NiPo (P63/mmc): calculated and measured properties

### Lattice constant a
| source | value | notes |
|---|---|---|
| measured | 3.973 Å | NiAs type |
| measured | 3.95 Å | NiAs type, 298 K |
| r²SCAN | 4.165 Å | calculated |

### Lattice constant c
| source | value | notes |
|---|---|---|
| measured | 5.662 Å | NiAs type |
| measured | 5.68 Å | NiAs type, 298 K |
| r²SCAN | 5.353 Å | calculated |